Computed values

We ran DFT (PBE) on the point defect La_{Y} in rock salt YSb (site fraction 1/16) and found that its near-Fermi-level density of states (DOS, window half-width ≈ 0.4 eV) is 0.158 states/eV per atom.
When BaSnHf2O6 (P4/mmm) is calculated with MACE-MPA-0 (machine-learned potential), the V/N is 15 A^3/atom.